According to PBEsol, GeHfO3 (11-20) (space group R3m, rhombohedral) (d_slab = 5.8 Å) has an ionization potential of 6.04 eV.

According to vdW-DF-C09, Cs2CaZn2S4 (space group C2/m) has a computed band gap of 2.76 eV.